| Formula | Space group | System | Theory | Remark | Result |
|---|---|---|---|---|---|
| 4H-SiC | P63mc | P on C's site next to P on Si's site, 4H polytype, charge 0, Cs symmetry, local vibrational mode: the 3rd highest of 3, mostly of atoms other than the defect's P, in a phonon gap | r2SCAN | its lab check passed, but had no case like this | harmonic vibrational frequency 706 cm^-1 |
| near-interface Sn_Ga plus F in an a-Al$_2$O$_3$/a-InGaZnO$_4$ stack | - | a-InGaZnO$_4$ side of interface 1, d = 0.6 Å | HISS | one site in one model; one charge is only metastable; the glass itself may hold the carrier; the passivant doesn't stay bonded at the defect; includes a wider rearrangement of the stack; its depth differs with its charge; the same calculation in HSE06 missed its lab check | Fermi level above the amorphous InGaZnO$_4$ VBM at which charge states +1 and 0 have equal formation energy -0.40 eV |